Task: estimate the r²SCAN+rVV10 result for Sb2TeBr in R-3m.
Answer: electron mass (in the ab plane) 0.16 m_e and electron mass (along c) 0.15 m_e

Task: estimate the r2SCAN result for CeCm4N5 in R-3m.
Answer: mean interband ε2 from 800 to 2500 nm 9.3

Q: What does r²SCAN+rVV10 give for Ba2MgAs2 in Ibam?
A: The energy of formation is -1.27 eV/atom.

Q: What does r²SCAN shifted to the HSE06 gap give for LaS2 in Pnma?
A: The refractive index at long wavelengths is 2.70, the electronic permittivity is 7.27, the refractive index at 589 nm is 2.93, the birefringence at long wavelengths is 0.239, the birefringence at 589 nm is 0.373 and the onset of direct absorption at 1 per μm is 2.81 eV.

Q: What does r2SCAN give for InCr5Se8 in C2/m?
A: The Curie temperature is 150 K, the mean field temperature is 253 K, the Curie Weiss temperature is 237 K, the magnon bandwidth is 69 meV, the spin wave stiffness is 72 meV Å² and the exchange stiffness is 1.4 pJ/m.

Task: estimate the r2SCAN result for ZrCoGa2 in Cmcm.
Answer: bulk modulus 149 GPa

Q: What does r2SCAN give for CaAg2Ge in P4/nmm?
A: The resistivity times mean free path along worst axis is 690 ×10⁻¹⁶ Ω m².

Q: What does r2SCAN give for Y5Pd2Te in I4/mcm?
A: The nearest neighbours (Y–Pd) is 2.97 Å and the nearest neighbours (Y–Te) is 3.32 Å.

Task: estimate the r2SCAN result for ordered MgSe0.5S0.5 in I-42d.
Answer: mean electron mass 0.25 m_e

Q: What does r2SCAN give for Mg2AgAu5 in Pbam?
A: The colour CIELAB (L*) is 86, the colour CIELAB (a*) is 3, the colour CIELAB (b*) is 9 and the colour CIELAB (C*) is 10.

Q: What does r2SCAN give for NbCoRuAl in F-43m?
A: The permittivity at 633 nm (ε1) is 17 and the permittivity at 633 nm (ε2) is 16.

Task: estimate the r2SCAN result for RhPS in P213.
Answer: elastic constant (C11) 386 GPa, elastic constant (C12) 67.3 GPa and elastic constant (C44) 93.6 GPa

Q: What does r2SCAN give for CaRhAl11 in C2/m?
A: The reflectance (450 nm) is 73 %, the reflectance (550 nm) is 72 %, the reflectance (633 nm) is 74 % and the reflectance (650 nm) is 74 %.

Q: What does r2SCAN give for V2RhPt5 in Pbam?
A: The mean Bader charge (V) is 1.38 e, the mean Bader charge (Rh) is -0.16 e and the mean Bader charge (Pt) is -0.52 e.

Q: What does r2SCAN give for Sc2PdZn in P4/mmm?
A: The elastic constant (C11) is 163 GPa, the elastic constant (C12) is 56.7 GPa, the elastic constant (C13) is 80.4 GPa, the elastic constant (C33) is 145 GPa, the elastic constant (C44) is 59.7 GPa and the elastic constant (C66) is 30.4 GPa.

Task: estimate the r2SCAN result for Ta4C3N in Pm-3m (remark: metallic, and in good metals electrons carry most of the heat).
Answer: bulk over shear modulus 1.62, longitudinal sound speed 6.55 km/s, transverse sound speed 3.81 km/s, mean sound speed 4.23 km/s, Debye temperature 567 K and minimum lattice thermal conductivity 1.6 W/(m K)

Q: What does r2SCAN give for Ti4In5Al2 in P2/m?
A: The log moment slope with log volume is 5.92 and the hydrostatic bulk modulus is 89.9 GPa.

Q: What does r²SCAN+U shifted to the HSE06 gap give for MgNi4O8 in R-3m?
A: The theoretical onset above band gap is 0.57 eV, the onset of direct absorption at 10 per μm is 3.03 eV, the direct absorption at 589 nm is 0.0080 per μm and the efficiency of an ideal solar cell 0.5 μm thick by direct absorption is 9.6 %.

Q: What does r²SCAN+rVV10 give for PdTe5 in P2/m?
A: The colour CIELAB (L*) is 89, the colour CIELAB (a*) is 1, the colour CIELAB (b*) is 1 and the colour CIELAB (C*) is 2.

Task: estimate the r²SCAN+U result for Ba3Sr5MnTi7O24 in Cm.
Answer: elastic constant (C46) -7.0 GPa

Task: estimate the r²SCAN+rVV10 result for C8H14B2F8N2 in P21/c.
Answer: volume 9.3 Å³/atom

Task: estimate the r²SCAN shifted to the HSE06 gap result for KNbS2 in P63/mmc.
Answer: refractive index at long wavelengths 3.18, electronic permittivity 10.1, refractive index at 589 nm 4.09, birefringence at long wavelengths 0.827, birefringence at 589 nm 1.365 and onset of direct absorption at 1 per μm 1.60 eV

Task: estimate the r2SCAN result for B4PoO8 in C2/c.
Answer: energy above hull 0.0 meV/atom, cohesive energy 6.05 eV/atom, density 5.61 g/cm³ and formation energy with spin-orbit coupling -2.181 eV/atom

Task: estimate the r²SCAN+rVV10 result for C3H4KN7O in P21.
Answer: mean Bader basin volume (K) 19.5 Å³, mean Bader basin volume (C) 7.1 Å³, mean Bader basin volume (O) 19.7 Å³, mean Bader basin volume (N) 13.9 Å³ and mean Bader basin volume (H) 2.8 Å³